Q: What does spin-polarised G0W0@HSE06 (with PBE+U's spin-orbit coupling added) give for NiMnI4 [R-3m]?
A: The CBM spin splitting (G0W0+SOC, HSE06 starting point) is 0.76 eV, the fundamental gap from one-shot GW on top of HSE06 including spin–orbit effects is 2.91 eV and the onset of unoccupied d states measured from E$_{C}$ (G0W0+SOC, HSE06 starting point) is 0.00 eV.

Task: estimate the spin-polarised G0W0@HSE06 (with PBE+U's spin-orbit coupling added) result for Mn2OF3 [Imma].
Answer: CBM spin splitting (G0W0+SOC, HSE06 starting point) 2.39 eV, fundamental gap from one-shot GW on top of HSE06 including spin–orbit effects 2.38 eV and onset of unoccupied d states measured from E$_{C}$ (G0W0+SOC, HSE06 starting point) 0.00 eV

Q: What does spin-polarised G0W0@HSE06 (with PBE+U's spin-orbit coupling added) give for hexagonal Br1 I1 Ni1 [P6$_{3}$mc]?
A: The CBM spin splitting (G0W0+SOC, HSE06 starting point) is 0.00 eV, the fundamental gap from one-shot GW on top of HSE06 including spin–orbit effects is 2.94 eV and the onset of unoccupied d states measured from E$_{C}$ (G0W0+SOC, HSE06 starting point) is 0.00 eV.

Task: estimate the spin-polarised G0W0@HSE06 (with PBE+U's spin-orbit coupling added) result for cotunnite-type MnF$_{2}$.
Answer: CBM spin splitting (G0W0+SOC, HSE06 starting point) 0.00 eV, fundamental gap from one-shot GW on top of HSE06 including spin–orbit effects 7.64 eV and onset of unoccupied d states measured from E$_{C}$ (G0W0+SOC, HSE06 starting point) 2.26 eV

Task: estimate the spin-polarised G0W0@HSE06 (with PBE+U's spin-orbit coupling added) result for 2H-CsNiF$_{3}$.
Answer: CBM spin splitting (G0W0+SOC, HSE06 starting point) 0.15 eV, fundamental gap from one-shot GW on top of HSE06 including spin–orbit effects 8.20 eV and onset of unoccupied d states measured from E$_{C}$ (G0W0+SOC, HSE06 starting point) 0.67 eV

Q: What does spin-polarised G0W0@HSE06 (with PBE+U's spin-orbit coupling added) give for rutile FeF2 [P42/mnm]?
A: The CBM spin splitting (G0W0+SOC, HSE06 starting point) is 0.00 eV, the fundamental gap from one-shot GW on top of HSE06 including spin–orbit effects is 5.45 eV and the onset of unoccupied d states measured from E$_{C}$ (G0W0+SOC, HSE06 starting point) is 1.73 eV.

Task: estimate the spin-polarised G0W0@HSE06 (with PBE+U's spin-orbit coupling added) result for cubic perovskite KVF$_{3}$.
Answer: CBM spin splitting (G0W0+SOC, HSE06 starting point) 0.00 eV, fundamental gap from one-shot GW on top of HSE06 including spin–orbit effects 5.73 eV and onset of unoccupied d states measured from E$_{C}$ (G0W0+SOC, HSE06 starting point) 2.34 eV